Calculated properties

crystal & space group & system & method & remark & result \\
\hline
Bi$_{2}$O$_{3}$ (bismuth oxide) & P6$_{3}$mc & - & r²SCAN with spin–orbit coupling & - & undoped carriers of each sign (900 K) 2.5e+15 per cm³ \\
AgNbTeO$_{6}$ & P$\bar{3}$1c & conduction electrons & r²SCAN with spin–orbit coupling & The undoped crystal's own electrons and holes change the coefficient by 10 μV/K or more up to 10¹⁹ per cm³ at 900 K, and the second set's often at heavier doping and lower temperature too. Those values hang on the gap, and on giving electrons and holes the same relaxation time. r2SCAN usually makes a gap too narrow. HSE06 gives these bands a gap of 1.99 eV & Seebeck coefficient at 300 K (doping 1e+18 per cm³) -512 μV/K; Seebeck coefficient at 300 K (doping 1e+19 per cm³) -318 μV/K; Seebeck coefficient at 300 K (doping 1e+20 per cm³) -148 μV/K; Seebeck coefficient at 300 K (doping 1e+21 per cm³) -30 μV/K \\
ordered Hf$_{0.75}$Ti$_{0.25}$O$_{2}$ & I$\bar{4}$2m & - & r²SCAN & - & strongest Raman line 318 cm-1; strongest Raman line percent of area 25; strongest Raman line efficiency 270 ×10⁻⁹ per cm per sr; total Raman efficiency 1100 ×10⁻⁹ per cm per sr; mean electronic permittivity 5.00 \\
Sr$_{2}$CdAs$_{2}$ & Cmc2$_{1}$ & - & HSE06 with spin–orbit coupling & - & undoped conductivity over relaxation time (a, 600 K) 2.6e-05 ×10¹⁸ per Ω m s; undoped conductivity over relaxation time (a, 900 K) 0.0024 ×10¹⁸ per Ω m s; undoped conductivity over relaxation time (b, 600 K) 2.7e-05 ×10¹⁸ per Ω m s; undoped conductivity over relaxation time (b, 900 K) 0.0024 ×10¹⁸ per Ω m s; undoped conductivity over relaxation time (c, 600 K) 2.4e-05 ×10¹⁸ per Ω m s; undoped conductivity over relaxation time (c, 900 K) 0.0023 ×10¹⁸ per Ω m s \\
BaLaGaO$_{4}$ & P2$_{1}$2$_{1}$2$_{1}$ & - & HSE06 & - & electronic permittivity 3.83; refractive index 1.96; birefringence 0.023; reflectance below the gap 0.105; electronic polarisability 12.5 Å³ per formula unit \\
ordered Mg$_{0.25}$Zn$_{0.75}$S & I$\bar{4}$2m & T = 600 K & r²SCAN & - & lattice thermal conductivity 8.2 W/(m K); isotopically pure lattice thermal conductivity 8.3 W/(m K); lattice thermal conductivity in 100 nm grains 3.9 W/(m K); lattice thermal diffusivity 4.1 mm²/s; isochoric heat capacity 1.98 MJ/(m³ K); heat capacity weighted anharmonic linewidth percent of frequency 3.2 \\
CsMoO$_{2}$(NO$_{3}$)$_{3}$ & C2 & - & r²SCAN & - & largest longitudinal e 0.07 C/m²; largest shear thickness coupling k2 0.1 %; largest clamped film e31f 0.07 C/m²; largest harvesting figure 0.13 GPa \\
Ca$_{3}$AlSb$_{3}$ & Pnma & T = 600 K & r²SCAN+rVV10 & - & lattice thermal conductivity 1.0 W/(m K); isotopically pure lattice thermal conductivity 1.0 W/(m K); lattice thermal conductivity in 100 nm grains 0.86 W/(m K); lattice thermal diffusivity 0.72 mm²/s; isochoric heat capacity 1.40 MJ/(m³ K); heat capacity weighted anharmonic linewidth percent of frequency 3.7 \\
YAgSnSe3 & Cmcm & - & r²SCAN & has imaginary modes & electronic permittivity 11.3; refractive index 3.36; birefringence 0.348; reflectance below the gap 0.293; electronic polarisability 27.7 Å³ per formula unit; highest polar longitudinal frequency 214 cm-1 \\
MgCd$_{2}$S$_{3}$ & Imm2 & T = 300 K & r²SCAN & - & cubic forces at classical thermal displacements percent of harmonic 23; four phonon percent of heat carrying phonons scattering 18; tunnelling percent of conductivity 1 \\
ordered Cd$_{0.75}$Zn$_{0.25}$O & Cmmm & - & r²SCAN with spin–orbit coupling & The undoped crystal's own electrons and holes change the coefficient by 10 μV/K or more up to 10¹⁹ per cm³ at 300 K, up to 10²⁰ at 600 K and up to 10²⁰ at 900 K, and the second set's often at heavier doping and lower temperature too. Those values, of which some even have their sign reversed, hang on the gap, and on giving electrons and holes the same relaxation time. r2SCAN usually makes a gap too narrow. HSE06 gives these bands a gap of 0.92 eV & undoped Seebeck coefficient (a, 300 K) -156 μV/K; undoped Seebeck coefficient (a, 600 K) -80 μV/K; undoped Seebeck coefficient (a, 900 K) -54 μV/K; undoped Seebeck coefficient (b, 300 K) -12 μV/K; undoped Seebeck coefficient (b, 600 K) 1 μV/K; undoped Seebeck coefficient (b, 900 K) -1 μV/K \\
ZnMnGa$_{4}$Se$_{8}$ & P$\bar{4}$ & - & r²SCAN+rVV10 & - & rms displacement at 298 K (Se, c) 0.102 Å; rms displacement at 298 K (Se, perpendicular to c) 0.101 Å \\